Simulation summary

Formula; Symmetry; Method; Remark; ΔE_f [eV per atom]
Al2O6ScY; P21/c; MACE-MPA-0 (machine-learned potential); -; -3.23
PbSnTe2; Pmn21; rev-vdW-DF2; -; -0.35
PtS4Sn; P2/m; SevenNet-l3i5+D3(BJ) (machine-learned potential); -; -0.49
ReSe4Te4W3; P3m1; LDA; doubtful: it includes the strain energy of another functional's geometry; -0.15
TiWAl2; P4/mmm; PET-OMat-S (machine-learned potential); -; -0.15
AlGa2P3; Cm; PBEsol; -; -0.45
CdI3K; Pm-3m; r2SCAN; -; -1.15
S2Se3TeZn6; P3m1; PBEsol; -; -0.63